DFT results

Task: estimate the SCAN+rVV10 result for a neutral interstitial hydrogen atom in LuKO2 in P63/mmc (32-atom cell).
Answer: total spin moment m_s of the cell 1 μB and maximum local spin moment 0.125 μB

Q: What does MACE-MPA-0 (machine-learned potential) give for Sn2GaCuO6 in R3?
A: The second-order elastic constant C44 is 37.69 GPa, the Hill-averaged Poisson ratio is 0.348, the longitudinal sound speed in the polycrystalline material is 5.746 km s⁻¹, the isotropic aggregate V_S is 2.774 km s⁻¹ and the Θ_D (elastic) is 408.2 K.

Task: estimate the PBEsol result for TaHf2Ca3N6 in C2/m (remark: without LO-TO splitting).
Answer: highest Γ-point phonon frequency 620 1/cm

Task: estimate the r2SCAN+D3(BJ) result for a neutral K interstitial in KAgC2 in P4/mmm (32-atom cell, from the pure elements).
Answer: energy of formation -0.29 eV

Task: estimate the PBEsol result for the (100) surface of In2Ga3As2Sb3 in Imm2 (4.3 Å film).
Answer: VBM depth below vacuum 4.71 eV

Q: What does MS0 give for Al5Ni4Nb in P4/mmm (remark: doubtful: it includes the strain energy of another functional's geometry)?
A: The ΔH_f is -0.64 eV atom⁻¹.

Q: What does MS2 give for the (110) Ag2ClBr surface in I-42d (6.4 Å film)?
A: The calculated minimum direct band gap is 2.160 eV.

Q: What does PBEsol give for Ti substituting for Mn (site 1 of 2) in Mn3FeS6 in R-3 (1 in 9)?
A: The density of states within about 0.4 eV of the Fermi energy is 0.545 states/eV per atom, the spin polarization ratio near the Fermi energy is -21.85 %, the total spin moment m_s of the cell is 18.79 μB and the maximum local spin moment is 2.333 μB.

Task: estimate the r2SCAN result for a neutral selenium vacancy (site 2 of 2) in Cr2MnGeSe6 in R3 (30-atom cell).
Answer: mean outward NN displacement Δr around the defect 0.141 Å and displacement d_max of the most displaced host atom 0.192 Å

Task: estimate the HISS result for the (001) Pt2Rh surface in I41/amd (17.4 Å film).
Answer: work function Φ 5.66 eV

Q: What does TM give for the (010) CdAg2SiS3Te surface in Cm (11.8 Å film)?
A: The electron affinity (EA) is 4.22 eV.

Q: What does r2SCAN give for a bromine substitutional on oxygen (site 4 of 5) in monoclinic La2SiO5 (1 in 40)?
A: The total spin moment m_s of the cell is 1 μB and the maximum local spin moment is 0.198 μB.